How well do first-principles methods describe kingstonite (Rh3S4)?

Formation energy
- calculated, DFT-r2SCAN: -0.619 eV/atom
- experiment: -357.73 kJ/mol, or -0.52966 eV/atom (formation enthalpy, 298 K)